Calculated properties

Within WC, monoclinic HfSnS₄ (C2/m) is found to have a density of states within about 0.2 eV of the Fermi level of 0.094 states/eV per atom.